Calculated properties

1. Ta2C (P-3m1), oxygen diffusing interstitially, 1 bar O2 atmosphere, fastest transport direction, lying in the (001) plane, ideal dilute solution assumed, compound formation excluded: r2SCAN+rVV10 + harmonic transition-state theory on rescaled r2SCAN geometries and vibrations (remark: not checked against measurements; one saddle of the network is mostly a move of host atoms, with an assumed prefactor; beyond the dilute limit, so only a formal value) log10 permeability in atoms/(m·s) at 100 °C 24.4, log10 permeability in atoms/(m·s) at 400 °C 21.3, log10 permeability in atoms/(m·s) at 800 °C 19.9
2. Mo (Im-3m), Ti_Mo + B_i defect complex, supercell of 108 sites, pair distance 4.81 Å, 1 shared host neighbour, B with 6 neighbouring Mo: DFT (r2SCAN) (remark: not checked against measurements; the interaction reaches far, so further shells and periodic images may matter) E_b (positive if bound) 0.098 eV
3. amorphous CaMgSi2O6, reaction Ca-O + NH3 → Ca-NH2 + H-O of one molecule with one Ca-O bond, at one 2.36 Å bond picked as typical, with the attacked Ca bonded to 6 O, and the leaving O to 1 Si, 1 Mg and 1 Ca at angles of 104° and 129° to the bond, with the molecule beside it, before it reacts: r2SCAN+rVV10 (remark: a learned potential made the glass; other bonds change too) q_Bader(attacked Ca) 1.66 e, Bader charge q(O) of the leaving atom -1.61 e, atoms-in-molecules (AIM) net charge of the molecule's nitrogen -1.38 e, QTAIM charge of the transferred H atom 0.39 e
4. NH2-terminated α-cristobalite SiO2(101) (4.9 groups per nm²), reaction N-H* + SiH(NMe2)3 → N-SiH(NMe2)2* + HNMe2 (first ligand exchange), 1.63 nm² supercell: rev-vdW-DF2//r2SCAN+rVV10 (remark: r2SCAN+rVV10 missed its lab check on barriers; the surface is metastable, as it has a lower form) activation energy E_a measured from the adsorbed state 1.43 eV, transition-state energy relative to the separated reactants 0.65 eV, backward activation energy from the adsorbed product complex 1.39 eV, overall barrier for reaction and desorption, taken as the largest uphill energy difference from any earlier to any later state 1.43 eV
5. amorphous In-Zn oxide (In:Zn = 2:1), Zn atom (bonded to 5 O; to 4 O without the defect; 3.13 Å from the defect) at interstitial H (charge -1; as a hydroxyl; nearest metals Zn at 2.4 Å, Zn at 2.6 Å, In at 2.7 Å, In at 2.8 Å and In at 2.8 Å): HSE06 on r2SCAN geometries (remark: such values missed their lab check; a learned potential made the glass; it may ionize in a larger cell; metals trap two of the electrons, and in HSE06 such forms are almost never as stable as charge +1; the sign means little, as η is near 1) zinc-67 quadrupolar coupling C_Q -30.9 MHz
6. V_O–H pair near the amorphous SiO2/β-Ga2O3(-201) heterointerface, depth 1.0 Å in β-Ga2O3 (from interface 1): HISS (remark: one site in one model; a metastable level in HSE06; the passivant doesn't stay bonded at the defect; the defect moves or rebonds away from this site; its depth differs with its charge; the same calculation in HSE06 missed its lab check) Fermi-level position of the +2/+1 charge-state crossover above the β-Ga2O3 VBM 2.87 eV
7. Si–C bond scission in Si(OH)3-CH3, a molecular model of low-k organosilicate glass, via acidic hydrolysis with H3O⁺ in water, no added explicit water, 1 mol L⁻¹ etchant, direct reaction path bypassing any adduct: PBE0-D3(BJ)/SMD//B3LYP-D4 (remark: this method missed its lab check; a structure keeps a stray imaginary mode; with so few waters the separated reactants lie too high, so the etchant seems too reactive) Gibbs free energy of the reactant complex relative to the separated reactants at 25 °C -13.2 kJ mol⁻¹
8. biaxially strained GaAs(110) (+3.0% in plane, otherwise clean), reaction CH3* + H* → CH4(g) (recombinative desorption) at two bonded surface atoms (Ga-CH3 and As-H), 1.44 nm² surface cell: transition-state theory on HSE06-D3(BJ)//r2SCAN+rVV10 (remark: r2SCAN+rVV10 missed its lab check on barriers; a higher saddle may lie on the way) log k (base 10, s⁻¹), 400 °C 0.9, log k (base 10, s⁻¹), 550 °C 3.1, log k (base 10, s⁻¹), 700 °C 4.6
9. amorphous phase of In-Ga-Zn-O with 2:1:3 cation stoichiometry, O atom (bonded to 3 In and 1 Zn at 1.96 to 2.40 Å), sample 6, generated by quenching, no defect introduced: LAK on r2SCAN geometries (remark: such values missed their lab check; a learned potential made the glass; the sign means little, as η is near 1) C_Q (e²qQ/h) of ¹⁷O -2.12 MHz
10. gaseous NEtMe, name: ethylmethylaminyl radical: binary-encounter-Bethe (BEB) theory on G0W0 levels//ωB97X-D3(BJ) (remark: not checked against measurements) total ionization cross section at an incident electron energy of 70 eV 11.1 Å², total ionization cross section at an incident electron energy of 100 eV 10.8 Å², total ionization cross section at an incident electron energy of 200 eV 8.60 Å², total ionization cross section at an incident electron energy of 500 eV 5.04 Å², total ionization cross section at an incident electron energy of 1000 eV 3.06 Å²
11. grain-boundary P in fcc Cu (Σ27 symmetric tilt, (115) plane, [1-10] axis), area per solute atom of 1.00 nm²: DFT-PBEsol (remark: only its sign in r2SCAN was checked against measurements) solute-induced change in the work of separation per solute atom in the Rice-Wang model, lowest-energy site on either fracture surface (negative = embrittling) -0.91 eV
12. a-InGaO (In:Ga = 2:1), In atom (bonded to 5 O; 3.85 Å from the defect) at an O vacancy holding one H (charge -1; as H on metal; the missing O was bonded to 2 In and 1 Ga; nearest metals Ga at 1.9 Å, In at 2.1 Å, In at 2.3 Å, In at 3.2 Å and Ga at 3.3 Å): DFT (r2SCAN) (remark: such values missed their lab check, which had only other elements; a learned potential made the glass; metals trap two of the electrons, and in HSE06 such forms are almost never as stable as charge +1) C_Q (e²qQ/h) of ¹¹⁵In -343 MHz, quadrupole asymmetry parameter η 0.57